DFT results

rev-vdW-DF2 run on HCN adsorbed on the Hf/N-terminated HfN(100) surface (remark: the program warned about an electronic state) finished: d(C_ads–Hf_surf), shortest = 2.24 Å, d(N_ads–Hf_surf), shortest = 2.12 Å, C–H bond length in the adsorbate = 1.11 Å, C–N bond length in the adsorbate = 1.27 Å